Crystal; Symmetry; Theory; Calculated band gap [eV]
Ti4CuNiAl6; P-3m1; optB88-vdW; 0.00